First-principles data

compound & symmetry & system & functional & remark & electron work function [eV] & observed \\
\hline
Y₂BNBr₂ & Cm, no. 8 & two-dimensional crystal, 2-layer-thick film & LDA & doubtful & 4.95 & - \\
WTaSe₄ & C2/m, no. 12 & two-dimensional crystal, 2-layer-thick film & r²SCAN+D3(BJ)-ATM & - & 5.49 & - \\
MoGeSi & I4mm, no. 107 & (110) slab, d_slab = 11.5 Å & PW91 & - & 4.20 & - \\
InBAsBi & R3m, no. 160 & (11-20) slab, d_slab = 6.2 Å & PBE & - & 4.56 & - \\
NiPdGe₂ & Pmn2₁, no. 31 & (100) slab, d_slab = 7.0 Å & PBEsol & - & 4.61 & - \\
GaLi₂PTe & P4/mmm, no. 123 & (110) slab, d_slab = 5.0 Å & PBE & - & 4.89 & - \\
TiNiGe & Pnma & (001) surface, 3.5 Å film & PBEsol & - & 3.89 & - \\
ordered Hf₀.₅Zr₀.₅C & P4/mmm, no. 123 & (110) slab, d_slab = 4.7 Å & PBEsol & - & 3.12 & - \\
Cu & Fm-3m & (110) surface, 3.8 Å film & PBEsol & - & 4.55 & work function = 4.7 eV (fcc, (110) face) \\
GeBiSbSe₄ & R3m, no. 160 & two-dimensional crystal, 1L & rev-vdW-DF2 & doubtful & 5.01 & - \\
CsCl-type GdCd & Pm-3m & (110) surface, 21.0 Å film & PBEsol & - & 3.48 & - \\
Al₄Cu & C2/m, no. 12 & (001) slab, d_slab = 17.8 Å & PBE+D3 & - & 4.45 & - \\
ordered MnP₀.₅As₀.₅ & Pmc2₁, no. 26 & (010) slab, d_slab = 5.9 Å & PBEsol & - & 3.85 & - \\
VFeSi₂ & P2₁, no. 4 & (100) slab, d_slab = 4.6 Å & PBE & doubtful & 4.54 & - \\
CaPd2As2 & I4/mmm & (100) surface, 8.6 Å film & LDA & - & 4.18 & - \\
FeCo & Cmme, no. 67 & (010) slab, d_slab = 8.1 Å & revPBE & - & 4.51 & - \\
ordered In₀.₂₅Al₀.₇₅ & P6₃/mmc, no. 194 & (0001) slab, d_slab = 10.3 Å & RPBE & - & 3.66 & - \\
Tl & - & (0001) film, about 14 Å thick, with Cd for the outermost Tl & LDA & - & 4.21 & - \\
TiHf₂S₆ & - & neutral Hf vacancy in a sheet, 36 atoms per supercell & PBE & - & 6.53 & - \\
YFe2B2 & I4/mmm & (100) surface, 3.6 Å film & PBE & - & 3.20 & - \\
PdCoSi₂ & P2₁, no. 4 & (001) slab, d_slab = 4.6 Å & revPBE & - & 4.55 & - \\
ordered Zr₀.₅Hf₀.₅N & P4/mmm, no. 123 & (110) slab, d_slab = 9.1 Å & LDA & - & 2.30 & - \\
ScVAs2Cl2 & Pm & sheet, 2 layers & r²SCAN+rVV10 & doubtful & 5.01 & - \\
pyrite-type copper diselenide & - & (001) slab, d_slab = 6.0 Å & r2SCAN & - & 5.36 & - \\
Ni₃Pt & C2/c, no. 15 & (001) slab, d_slab = 5.5 Å & PBE & - & 5.07 & - \\
NbTiC & P3m1, no. 156 & (11-20) slab, d_slab = 7.7 Å & PBEsol & - & 3.35 & - \\
PtCoSi₂ & - & film with its surfaces parallel to the (010) planes, thickness ≈ 12 Å, indices referred to the ordered cell, Ir substituted for the outermost Pt & PBEsol & - & 4.96 & - \\
Cu₃Pt & P2/m, no. 10 & (100) slab, d_slab = 12.6 Å & r2SCAN & - & 4.89 & - \\
WNbS₃Se & - & neutral Nb vacancy in a sheet, 36 atoms per supercell & PBE & doubtful & 5.84 & - \\
NiPdSi₂ & - & film with its surfaces parallel to the (010) planes, thickness ≈ 11 Å, indices referred to the ordered cell, Ge substituted for the outermost Si & r2SCAN & - & 4.70 & - \\
Ni2Al5 & C2/m & (100) surface, 13.3 Å film & LDA & - & 3.97 & - \\
Sb4AsTe4Br & - & Mg substituting for Sb (site 4 of 4) in a sheet, 12.5% Mg & r2SCAN & doubtful & 5.52 & - \\